Calculated properties

When the reaction O-H* + O-TaCl4* → (O)2TaCl3* + HCl (later ligand exchange; following O-H* + TaCl5 → O-TaCl4* + HCl; the grafted Ta is bonded to one O and two OH of the surface) on hydroxylated (0001) surface of α-Al2O3 with a bridging OH density of 15.3 nm⁻² (1.37 nm² cell) is calculated with r2SCAN+rVV10, the QTAIM (Bader) charge of the reacting Ta atom at the transition state is 2.80 e and the QTAIM (Bader) charge of the reacting Cl atom at the transition state is -0.59 e.